{"compound": "Rh-Cu-Ag-Zn compound RhCuAgZn", "space_group": "F-43m, cubic", "method": "r²SCAN", "plasma frequency [eV]": 5.64, "rms Fermi velocity [×10⁵ m/s]": 8.43, "resistivity times mean free path [×10⁻¹⁶ Ω m²]": 13.4}
{"compound": "Sr-Ag-In compound SrAg4In", "space_group": "F-43m, cubic", "method": "r²SCAN", "formation energy [eV/atom]": -0.22}
{"compound": "sodium neptunium oxide (Na5NpO6)", "space_group": "C2/m, monoclinic", "method": "r²SCAN", "elastic constant (C11) [GPa]": 113, "elastic constant (C12) [GPa]": 37.8, "elastic constant (C13) [GPa]": 30.0, "elastic constant (C22) [GPa]": 121, "elastic constant (C23) [GPa]": 27.6, "elastic constant (C33) [GPa]": 119}
{"compound": "PbAl2Sb2O7", "space_group": "R32, rhombohedral", "method": "r²SCAN", "volume [Å³/atom]": 16.3}